intermetallic Sc3Fe8Zn [R3m] | DFT-r2SCAN | DOS(EF) 0.51 per eV per atom
intermetallic Nb2Ni3Ir3 [Pmmm] | DFT-r2SCAN | DOS(EF) 0.41 per eV per atom
intermetallic Ta4WRu3 [I4/mmm] | DFT-r2SCAN | DOS(EF) 0.68 per eV per atom
intermetallic Ni3Cu [Pnma] | DFT-r2SCAN | DOS(EF) 0.98 per eV per atom
Ba8Ag2Al [Cm] | DFT-r2SCAN | DOS(EF) 0.90 per eV per atom
tantalum aluminum silicide (Ta5AlSi2) [I4/mcm] | DFT-r2SCAN | DOS(EF) 0.20 per eV per atom
tantalum gallium carbide (Ta4Ga2C) [Pbam] | DFT-r2SCAN | DOS(EF) 0.37 per eV per atom
strontium nickel silicide (SrNi2Si2) [Fddd] | DFT-r2SCAN | DOS(EF) 0.58 per eV per atom
HfRhPdGa [I-4m2] | DFT-r2SCAN | DOS(EF) 0.13 per eV per atom
Ca6Sn2ON [Fm-3m] | DFT-r2SCAN | DOS(EF) 0.47 per eV per atom
V5Ge2As [I4/mcm] | DFT-r2SCAN | DOS(EF) 0.77 per eV per atom
potassium palladium antimonide (KPd2Sb2) [C2/m] | r2SCAN+rVV10 | DOS(EF) 0.35 per eV per atom
lanthanum silver nitride (La4Ag2N) [C2/m] | DFT-r2SCAN | DOS(EF) 0.69 per eV per atom
NbCoRuAl [F-43m] | DFT-r2SCAN | DOS(EF) 0.34 per eV per atom
RhPt4Cu4 [I4/mmm] | DFT-r2SCAN | DOS(EF) 0.83 per eV per atom
intermetallic Sc3Zr3In2 [Pmmm] | DFT-r2SCAN | DOS(EF) 0.72 per eV per atom
erbium indium silicide (Er11In6Si4) [I4/mmm] | DFT-r2SCAN | DOS(EF) 0.44 per eV per atom
intermetallic Hf2V3Rh [R-3m] | DFT-r2SCAN | DOS(EF) 0.44 per eV per atom
scandium niobium carbide (ScNbC2) [P6_3/mmc] | DFT-r2SCAN | DOS(EF) 0.16 per eV per atom
Y2Re3Al [P63/mmc] | DFT-r2SCAN | DOS(EF) 0.59 per eV per atom
intermetallic HoHg2 [P6/mmm] | DFT-r2SCAN | DOS(EF) 0.50 per eV per atom
KV2Br6 [C2/m] | r2SCAN+U+rVV10 | DOS(EF) 0.41 per eV per atom
EuPd2(SO4)4 [C2/m] | DFT-r2SCAN | DOS(EF) 0.44 per eV per atom
La6Sb2AsTe3 [C2/m] | r2SCAN+rVV10 | DOS(EF) 0.43 per eV per atom